First-principles data

[HSE06 on r2SCAN geometries] InGaZnO4 (amorphous, low density, 5.24 g/cm³), In atom (with a share of the trapped electrons; neighbours O at 2.06, 2.11 and 2.13 Å; nearest metal In at 2.86 Å; 5.0 Å from the defect) at interstitial H (charge -1; as a hydroxyl; nearest metals Zn at 2.4 Å, In at 2.6 Å, In at 3.0 Å, Ga at 3.2 Å and Ga at 3.2 Å) (remark: such values missed their lab check, which had only other elements; a learned potential made the glass; metals trap two of the electrons, and in HSE06 such forms are almost never as stable as charge +1; includes a lasting rearrangement of the glass): ¹¹⁵In NMR quadrupolar coupling parameter C_Q = 313 MHz, electric-field-gradient (EFG) asymmetry η = 0.56